Computed values

Formula, Space group, Case, Functional, Surface energy σ [J/m²]
CaS3 (calcium trisulfide), "P-421m, tetragonal", (211) slab, r2SCAN meta-GGA, 0.34
Zn2V4O9, C2/c, (001) surface, r2SCAN+U+rVV10, 0.95